According to r2SCAN, ClO4V [P2_1, no. 4] has an electronic permittivity of 4.47.
According to r2SCAN, BaSr2TiO5 [Immm] has an electronic permittivity of 4.30, a lowest optical vibration at Γ of 58 cm⁻¹, a highest vibration at Γ, with the longitudinal shift of 667 cm⁻¹ and a mean frequency of the polar vibrations of 78 cm⁻¹.
According to PBEsol, Ti3O3N2 [Cmcm] has an electronic permittivity of 8.66, a lowest optical vibration at Γ of 128 cm⁻¹, a highest vibration at Γ, with the longitudinal shift of 817 cm⁻¹, a static birefringence of 2.82 and a lowest polar vibration of 128 cm⁻¹.
At the r2SCAN level, CFO3RbSr [P-6m2, no. 187] shows an electronic permittivity of 2.31, a lowest optical vibration at Γ of 90 cm⁻¹, a highest vibration at Γ, with the longitudinal shift of 1522 cm⁻¹ and a mean frequency of the polar vibrations of 129 cm⁻¹.
At the r2SCAN level, TlSnF3 [P4/nmm] shows an electronic permittivity of 3.68.
At the HSE06 level, F7KSc2 [Cmmm, no. 65] shows an electronic permittivity of 2.17, a lowest optical vibration at Γ of 83 cm⁻¹ and a highest vibration at Γ, with the longitudinal shift of 639 cm⁻¹.
At the r2SCAN level, Sr2LaN2Cl [P-3m1] shows an electronic permittivity of 5.47, a lowest optical vibration at Γ of -41 cm⁻¹ and a highest vibration at Γ, with the longitudinal shift of 469 cm⁻¹.
According to r2SCAN, LiYS2 [R-3m] has an electronic permittivity of 5.30, a lowest optical vibration at Γ of 141 cm⁻¹ and a highest vibration at Γ, with the longitudinal shift of 361 cm⁻¹.